PET-MAD-S 1.6 (machine-learned potential) run on Ge₃SiC₂ (P3m1), at 3 GPa finished: V/N = 14.5 Å3/atom
DFT (r2SCAN) run on WC-type MoP, +1% biaxial strain in the (10-10) plane finished: DOS within ~0.2 eV of E_F = 0.372 states/eV per atom, mean Fermi velocity ⟨v_F⟩ = 6.391 10⁵ m/s, elastic strain energy = 4.099 meV atom⁻¹, average of the two in-plane principal stresses (tension taken as positive) = 4.677 GPa
DFT (PBE) run on Sr₆Ru₂ZnO₁₂ (C2/m), at 3 GPa finished: lattice parameter along the a axis = 16.50 Å, lattice parameter b = 5.497 Å, unit-cell parameter c = 6.924 Å, density ρ = 5.677 g/cm3, ⟨d_NN⟩ = 2.104 Å, smallest first-neighbour distance of ruthenium = 1.891 Å
AM05 run on TiTaVSi₆ (P2), -2% biaxial strain in the (001) plane finished: V/N = 13.0 Å3/atom